{"compound": "GaRhO₃", "space_group": "R3c", "method": "DD-r2SCANH with spin-orbit coupling", "calculated bandgap energy [eV]": 3.10}
{"compound": "SrCu", "space_group": "P6₃/mmc", "method": "vdW-DF-cx", "calculated bandgap energy [eV]": 0.00}
{"compound": "ordered Zr₀.₅Ti₀.₅Te", "space_group": "P6̄m2", "method": "DFT-HSE06", "calculated bandgap energy [eV]": 0.00}
{"compound": "YCdSn₂", "space_group": "P4/mmm", "method": "DFT-PBE", "calculated bandgap energy [eV]": 0.00}